β-ZrF4 (100) surface, ligand transfer F* + Ga(CH3)3 → CH3* + GaF(CH3)2, which hands CH3 to a top Zr atom (originally bonded to 6 F), cell area 1.54 nm² by RPBE//r2SCAN+rVV10 (remark: not checked against measurements) -> adsorption energy before reaction (negative if bound) 0.39 eV, reaction energy from the separated reactants to the separated products 1.15 eV, reaction energy before product desorption, relative to the separated reactants 0.43 eV, desorption energy (E_des) of the gas-phase product 0.72 eV
SiO2(101) (α-cristobalite, 4.9 single silanols/nm²), reaction O-Pd(acac)* + HCOOH → O-Pd(O2CH)* + Hacac (co-reactant's ligand exchange; following O-H* + Pd(acac)2 → O-Pd(acac)* + Hacac; the grafted Pd is bonded to one O and one OH of the surface), simulation cell of area 1.63 nm² by HSE06-D3(BJ)//r2SCAN+rVV10 with a ωB97M-V cluster correction (remark: not checked against measurements) -> reactant adsorption energy (negative if bound) -0.85 eV, ΔE (separated reactants → adsorbed products, before desorption) 0.48 eV
slab of Si(111) whose top-layer atoms are each capped with one H, etch step H2O2(g) → H2O (near the surface, with no covalent bond to it) + O (on a further Si), with the surface's Si-Si parted, and Si-H formed (the first reaction of H2O2 near the Si-Si back bond of (*Si)3Si(OH)), in-plane cell area of 1.15 nm² by r2SCAN+rVV10 (remark: not checked against measurements) -> reactant adsorption energy (negative if bound) -0.46 eV, ΔE (separated reactants → product) -3.29 eV
InP (111)A (clean, 2x2 reconstruction), reaction Si2H6(g) → SiH3* + SiH3* (dissociative adsorption; SiH3 goes to the In atom and SiH3 to the P atom) at two bonded surface atoms (bare In and bare P), surface supercell of 1.80 nm² by ωB97M-V//r2SCAN+rVV10 (remark: not checked against measurements) -> adsorption energy before reaction (negative if bound) -0.49 eV, reaction energy ΔE, separated reactants → product -0.58 eV
H-passivated GaN(0001) (2×2) surface with N adatoms, reaction NH2(g) + H* → NH3(g) (abstraction by a radical) at a surface N adatom, surface supercell of 1.05 nm² by rev-vdW-DF2//r2SCAN+rVV10 (remark: not checked against measurements; the surface has already gained unpaired spins) -> adsorption energy before reaction (negative if bound) -1.71 eV
(0001) surface of β-Si3N4 terminated by NH2 (6.0 nm⁻²) and NH (6.0 nm⁻²), etch step (*N)2(*NH)Si(OCH3) + HCl(g) → (*N)2SiCl(OCH3)···*NH2 (HCl adding across the Si-N back bond (to *NH)), in-plane cell area of 1.50 nm² by HSE06-D3(BJ)//r2SCAN+rVV10 with a CCSD(T) cluster correction (remark: not checked against measurements; a proton is already shared or passed in the adsorbed state) -> reactant adsorption energy (negative if bound) -0.93 eV
clean (110) surface of GaP, etch step CF4(g) → CF3 (near the surface, with no covalent bond to it) + F (on 1 Ga) (CF4 breaking its C-F bond), cell area 1.25 nm² by r2SCAN+rVV10 (remark: not checked against measurements) -> adsorption energy before reaction (negative if bound) -0.24 eV, reaction energy of the same dissociation from separated reactants to the lowest-energy product found (bonding may differ from the equation) -0.72 eV
Si0.5Ge0.5(100)-(2×1), with one H on each dimer atom, reaction Si-H* + InMe3 → Si-InMe2* + CH4 (ligand exchange on a hydrogen-ended surface), 1.22 nm² cell by RPBE//r2SCAN+rVV10 (remark: not checked against measurements; one random arrangement of the alloy) -> adsorption energy before reaction (negative if bound) 0.34 eV, reaction energy from separated reactants to separated products -0.75 eV, reaction energy ΔE, separated reactants → adsorbed products (before desorption) -0.68 eV, E_des of the gaseous product -0.07 eV
bare CuO(111), ligand transfer O* + Hacac → O-H* + acac*, which hands acac to a top Cu atom (originally bonded to 3 O), 1.39 nm² cell by RPBE//r2SCAN+rVV10 (remark: not checked against measurements; its electronic state is in doubt; r2SCAN+rVV10 distorts this crystal's cell) -> adsorption energy before reaction (negative if bound) 0.60 eV, ΔE_rxn (separated reactants → product) 0.10 eV
clean Ge(111)-2×2 adatom surface, reaction GeH3CH3(g) → GeH2CH3* + H* (dissociative adsorption; GeH2CH3 goes to the Ge rest atom and H to the Ge adatom) at an adatom and the nearest rest atom (bare Ge and bare Ge), surface supercell of 1.66 nm² by r2SCAN+rVV10 (remark: not checked against measurements) -> adsorption energy before reaction (negative if bound) -0.31 eV, reaction energy ΔE, separated reactants → product -1.11 eV
fluorinated wurtzite ZnO(10-10) with 11.9 F/nm², ligand transfer F* + PCl3 → Cl* + PFCl2, which hands Cl to a top Zn atom (originally bonded to 4 F and 1 O), cell area 1.34 nm² by r2SCAN+rVV10 (remark: not checked against measurements; the surface is metastable, as it has a lower form) -> adsorption energy before reaction (negative if bound) -0.68 eV, reaction energy before product desorption, relative to the separated reactants -0.84 eV, energy of the separated products relative to the separated reactants, in the most stable surface configuration found -0.89 eV
hydroxylated β-Ga2O3(010), with 5.8 terminal OH and 5.8 bridging OH per nm², reaction O-H* + GaBr3 → O-GaBr2* + HBr (first ligand exchange), 1.37 nm² cell by ωB97M-V//r2SCAN+rVV10 (remark: not checked against measurements) -> adsorption energy before reaction (negative if bound) -1.86 eV, reaction energy from separated reactants to separated products -0.72 eV, ΔE_rxn from the separated reactants to the separated products, at the most favourable site found -1.22 eV, reaction energy ΔE, separated reactants → adsorbed products (before desorption) -1.05 eV, E_des of the gaseous product 0.33 eV
clean AlAs(110), reaction Si2H6(g) → SiH3* + SiH3* (dissociative adsorption; SiH3 goes to the Al atom and SiH3 to the As atom) at two bonded surface atoms (bare Al and bare As), 1.36 nm² cell by rev-vdW-DF2//r2SCAN+rVV10 (remark: not checked against measurements) -> reactant adsorption energy (negative if bound) -0.72 eV, product energy relative to the isolated reactants -0.93 eV
hydroxylated rutile SnO2(110) with 4.7 terminal OH and 4.7 bridging OH per nm², reaction OH* + HCOOH → O2CH* + H2O (surface group's replacement), surface supercell of 1.29 nm² by r2SCAN+rVV10 (remark: not checked against measurements; sensitive to the slab's thickness) -> adsorption energy before reaction (negative if bound) -0.77 eV, reaction energy from separated reactants to separated products 0.10 eV, ΔE_rxn from the separated reactants to the separated products, at the most favourable site found -0.19 eV, reaction energy ΔE, separated reactants → adsorbed products (before desorption) -0.75 eV, E_des of the gaseous product 0.85 eV
H-covered Ge(001)-2×1, reaction Si3H8(g) + H* → Si2H5* + SiH4(g) (exchange with a surface group; the molecule's Si atom gives one of its own H atoms to the leaving group, and takes the surface's) at a surface Sn atom next to Ge, 2.56 nm² cell by ωB97M-V//r2SCAN+rVV10 with a CCSD(T) cluster correction (remark: not checked against measurements) -> adsorption energy before reaction (negative if bound) -0.61 eV, reaction energy from separated reactants to separated products -0.64 eV, reaction energy ΔE, separated reactants → adsorbed products (before desorption) -0.89 eV, E_des of the gaseous product 0.25 eV
otherwise H-covered Ge(001)-2×1, reaction Si2H6(g) → SiH3* + SiH3* (dissociative adsorption; SiH3 goes to the Ge atom and SiH3 to the Ga atom) at the two atoms of one dimer (bare Ge and bare Ga), 2.56 nm² cell by HSE06-D3(BJ)//r2SCAN+rVV10 with a ωB97M-V cluster correction (remark: not checked against measurements) -> adsorption energy before reaction (negative if bound) -0.50 eV
clean AlN(10-10) surface, reaction C3H8(g) → CH(CH3)2* + H* (dissociative adsorption; CH(CH3)2 goes to the Al atom and H to the N atom) at two bonded surface atoms (bare Al and bare N), surface supercell of 1.23 nm² by rev-vdW-DF2//r2SCAN+rVV10 (remark: not checked against measurements) -> adsorption energy before reaction (negative if bound) -0.50 eV, reaction energy ΔE, separated reactants → product -1.44 eV
4H-SiC(000-1):H (1 ML, one H per top C atom), etch step (*Si)3CH + I(g) → (*Si)3C• + HI(g) (I• taking H), cell area 0.98 nm² by r2SCAN+rVV10 (remark: not checked against measurements; on the hexagonally stacked one of this polytype's two terraces; the gas has taken charge in one state, which semilocal DFT tends to put too low; without the halogen atom's spin-orbit coupling) -> adsorption energy before reaction (negative if bound) -0.69 eV
GaF3(01-12) at its sixfold site, ligand transfer F* + SiCl2(CH3)2 → Cl* + SiFCl(CH3)2, which hands Cl to a top Ga atom (originally bonded to 6 F), 2.01 nm² cell by ωB97M-V//r2SCAN+rVV10 (remark: not checked against measurements) -> adsorption energy before reaction (negative if bound) -1.06 eV, reaction energy from the separated reactants to the separated products -0.71 eV, reaction energy before product desorption, relative to the separated reactants -1.97 eV, desorption energy (E_des) of the gas-phase product 1.25 eV
hydroxylated monoclinic HfO2(-111), with 2.3 terminal OH and 2.3 bridging OH per nm², reaction O-H* + VO(OiPr)3 → O-VO(OiPr)2* + iPrOH (first ligand exchange), 1.31 nm² cell by r2SCAN+rVV10 (remark: not checked against measurements) -> adsorption energy before reaction (negative if bound) -2.72 eV, reaction energy from separated reactants to separated products -2.46 eV, reaction energy ΔE, separated reactants → adsorbed products (before desorption) -2.25 eV
SnF4(001), ligand transfer F* + BCl3 → Cl* + BFCl2, which hands Cl to a top Sn atom (originally bonded to 6 F; already with 2 Cl in place of as many F), 1.65 nm² cell by ωB97M-V//r2SCAN+rVV10 (remark: not checked against measurements) -> adsorption energy before reaction (negative if bound) -0.32 eV, reaction energy before product desorption, relative to the separated reactants 0.19 eV
clean GaAs(110) surface, reaction GaCl3(g) → GaCl2* + Cl* (dissociative adsorption; GaCl2 goes to the Ga atom and Cl to the As atom) at two top atoms that face each other across a trough (bare Ga and bare As), surface supercell of 1.35 nm² by rev-vdW-DF2//r2SCAN+rVV10 (remark: not checked against measurements) -> adsorption energy before reaction (negative if bound) -2.00 eV, reaction energy ΔE, separated reactants → product -0.65 eV
MgF2(110), ligand transfer F* + In(CH3)3 → CH3* + InF(CH3)2, which hands CH3 to a top Mg atom (originally bonded to 5 F), 1.58 nm² cell by ωB97M-V//r2SCAN+rVV10 (remark: not checked against measurements) -> adsorption energy before reaction (negative if bound) -1.18 eV
otherwise hydrogen-covered InN(0001) surface, reaction H2(g) + C2H5* → H* + C2H6(g) (exchange with a surface group; the molecule's H atom bonds to the surface group's C atom, and the rest of the molecule stays on the surface) at a surface In atom, three out of four top-layer atoms carry H, as does an In next to the site, 1.30 nm² simulation cell by ωB97M-V//r2SCAN+rVV10 (remark: not checked against measurements) -> adsorption energy before reaction (negative if bound) -0.22 eV, reaction energy from separated reactants to separated products -0.15 eV, reaction energy ΔE, separated reactants → adsorbed products (before desorption) -0.64 eV, E_des of the gaseous product 0.50 eV
bare bixbyite Y2O3(111), ligand transfer O* + BF3 → O-BF2* + F*, which hands F to a top Y atom (originally bonded to 5 O), 1.94 nm² cell by ωB97M-V//r2SCAN+rVV10 (remark: not checked against measurements) -> adsorption energy before reaction (negative if bound) -2.97 eV
NH2/OH/NH-terminated a-Si2N2O (1.7, 3.4 and 3.4 groups/nm², respectively), etch step (*NH)2(*O)Si(OH) + H2O(g) → (*NH)2Si(OH)2 + *OH (H2O breaking the Si-O back bond), at the silicon atom that originally has 1.62 and 1.66 Å Si-O bonds and 1.70 and 1.73 Å Si-N bonds, losing the 1.66 Å bond, 1.18 nm² per cell by RPBE//r2SCAN+rVV10 (remark: not checked against measurements; one patch of a glass that a learned potential made; one site of one small amorphous model; the surface is metastable, as it has a lower form) -> reactant adsorption energy (negative if bound) -0.28 eV
hydroxylated α-Al2O3(0001), with 15.3 bridging OH per nm², reaction O-H* + SnMe(NMe2)3 → O-SnMe(NMe2)2* + HNMe2 (first ligand exchange), 1.37 nm² cell by r2SCAN+rVV10 (remark: not checked against measurements) -> reactant adsorption energy (negative if bound) -1.15 eV, energy of the separated products relative to the separated reactants for the best site identified -1.42 eV, ΔE (separated reactants → adsorbed products, before desorption) -0.47 eV
LiF surface with (100) orientation, ligand transfer F* + SiFCl3 → Cl* + SiF2Cl2, which hands Cl to a top Li atom (originally bonded to 5 F), cell area 1.18 nm² by RPBE//r2SCAN+rVV10 (remark: not checked against measurements) -> adsorption energy before reaction (negative if bound) 0.26 eV, reaction energy from the separated reactants to the separated products -0.02 eV, reaction energy before product desorption, relative to the separated reactants 0.20 eV, desorption energy (E_des) of the gas-phase product -0.22 eV
anatase TiO2(001) with a terminal hydroxyl coverage of 4.7 OH/nm², reaction O-H* + ZrCl4 → O-ZrCl3* + HCl (first ligand exchange), surface supercell of 1.28 nm² by rev-vdW-DF2//r2SCAN+rVV10 (remark: not checked against measurements) -> adsorption energy before reaction (negative if bound) -1.05 eV, reaction energy from separated reactants to separated products -0.43 eV, ΔE_rxn from the separated reactants to the separated products, at the most favourable site found -0.58 eV
fivefold site of ScF3(100), ligand transfer F* + GeCl4 → Cl* + GeFCl3, which hands Cl to a top Sc atom (originally bonded to 5 F), cell area 1.62 nm² by ωB97M-V//r2SCAN+rVV10 (remark: not checked against measurements) -> adsorption energy before reaction (negative if bound) -0.84 eV, reaction energy from the separated reactants to the separated products 0.08 eV, reaction energy before product desorption, relative to the separated reactants -0.52 eV, desorption energy (E_des) of the gas-phase product 0.60 eV
clean GaAs(110), reaction Ga(CH3)3(g) → Ga(CH3)2* + CH3* (dissociative adsorption; Ga(CH3)2 goes to the Bi atom and CH3 to the Ga atom) at two bonded surface atoms (bare Ga and bare Bi), 1.35 nm² cell by ωB97M-V//r2SCAN+rVV10 (remark: not checked against measurements) -> adsorption energy before reaction (negative if bound) -0.56 eV, reaction energy ΔE, separated reactants → product -1.05 eV